Calculated properties

Formula & Symmetry & Functional & Remark & Top optical phonon [cm⁻¹] \\
\hline
Mo3Ru3Co & R3m & PET-OMat-S (machine-learned potential) & without LO-TO splitting & 218 \\